Computed values

Within r2SCAN+rVV10, KCeAuSe3 (Cmcm) is found to have a nearest neighbours (Au–Se) of 2.55 Å, a nearest neighbours (Ce–Se) of 2.89 Å and a nearest neighbours (K–Se) of 3.30 Å.
Sb (Pmma) was studied in r2SCAN+rVV10, where its nearest neighbours (Sb–Sb) equals 2.92 Å.
Within r2SCAN, monoclinic Cu₈Al₂Si (C2/m) is found to have a nearest neighbours (Cu–Si) of 2.47 Å, a nearest neighbours (Cu–Al) of 2.50 Å and a nearest neighbours (Cu–Cu) of 2.50 Å.
monoclinic K₂TcBr₂F₄ (C2/m) was studied in r2SCAN, where its nearest neighbours (Tc–F) equals 1.94 Å, its nearest neighbours (Tc–Br) equals 2.53 Å and its nearest neighbours (K–F) equals 2.72 Å.
monoclinic C₁₁H₁₅NO₂ (P2₁) was studied in r2SCAN+rVV10, where its nearest neighbours (H–O) equals 0.98 Å, its nearest neighbours (H–N) equals 1.01 Å, its nearest neighbours (C–H) equals 1.08 Å, its nearest neighbours (C–C) equals 1.38 Å and its nearest neighbours (C–N) equals 1.38 Å.
Within r2SCAN, monoclinic Y₂RuGeSi (C2/m) is found to have a nearest neighbours (Ru–Si) of 2.38 Å, a nearest neighbours (Ru–Ge) of 2.65 Å, a nearest neighbours (Y–Ge) of 2.92 Å and a nearest neighbours (Y–Si) of 2.92 Å.
monoclinic CrAu₅ (C2/m) was studied in r2SCAN, where its nearest neighbours (Au–Au) equals 2.85 Å and its nearest neighbours (Cr–Au) equals 2.87 Å.
orthorhombic BaMg₄Si₂ (Cmmm) was studied in r2SCAN, where its nearest neighbours (Si–Si) equals 2.52 Å, its nearest neighbours (Mg–Si) equals 2.76 Å and its nearest neighbours (Ba–Si) equals 3.46 Å.